Computed values

Mo/Mg(0001) (single adatom, B step, triangular microfacet) by r2SCAN+rVV10 (remark: the adatom is metastable, as it's lower once it enters or rearranges the surface; functionals disagree on its spin) -> energy at the step's foot relative to the terrace -0.871 eV
single Ni adatom at a densely packed step edge of Au(100) by DFT (PBEsol) -> energy at the step's foot relative to the terrace -0.208 eV
a single Zr adatom at a close-packed step of Cu(100) by r2SCAN+rVV10 (remark: the adatom is metastable, as it's lower once it enters or rearranges the surface) -> energy at the step's foot relative to the terrace -0.883 eV
a single Au adatom at an A step (with a square microfacet) of Zr(0001) by DFT (PBEsol) -> energy at the step's foot relative to the terrace -0.446 eV
Co/Ir(111) (single adatom, B step, triangular microfacet) by RPBE -> energy at the step's foot relative to the terrace -0.601 eV
isolated Cr adatom at the A step of stepped Rh(111) (square microfacet) by r2SCAN+rVV10 (remark: the slab's magnetism may be an artefact) -> energy at the step's foot relative to the terrace -0.980 eV
isolated Mo adatom at the A step of stepped Re(0001) (square microfacet) by r2SCAN+rVV10 -> energy at the step's foot relative to the terrace -1.041 eV
a single Ti adatom at an A step (with a square microfacet) of Hf(0001) by DFT (PBEsol) -> energy at the step's foot relative to the terrace -0.835 eV
a single Fe adatom at a B step (with a triangular microfacet) of Pt(111) by RPBE -> energy at the step's foot relative to the terrace -0.602 eV